First-principles data

## CdSb₂Sr₂ (space group Cmc2₁), -0.5% uniaxial strain along [001]
LMBJ results
computed smallest direct gap: 1.188 eV

## CdMgS₄Zn₂ (space group P4̄2m)
DFT (PBEsol) results
computed smallest direct gap: 1.976 eV

## BrH₄ILi₂O₂ (space group Pmm2), +0.5% uniaxial strain along [001]
HSE06 hybrid DFT results
computed smallest direct gap: 4.908 eV

## Bi₂Pb₃Se₆ (space group R3̄m)
r2SCAN+rVV10+SOC results
remark: doubtful: the gap is so narrow that the bands may be crossed or inverted
computed smallest direct gap: 0.117 eV

## Al4P3As (space group R3m), at 6 GPa
DD-RSH-CAM results
computed smallest direct gap: 3.076 eV

## dehydroxylated pyrophyllite (Al₂O₁₁Si₄), +1.5% uniaxial strain along [010], other dimensions held
SG4 results
computed smallest direct gap: 4.383 eV

## HP-bismuth sesquioxide, +1.6% biaxial strain in the (0001) plane
r2SCAN meta-GGA results
computed smallest direct gap: 2.124 eV
lab value: unstrained Bi2O3 (β, tetragonal, P-421c): band gap 2.58 eV

## γ-caesium lead triiodide, -1.6% uniaxial strain along [100]
r2SCAN meta-GGA results
computed smallest direct gap: 2.902 eV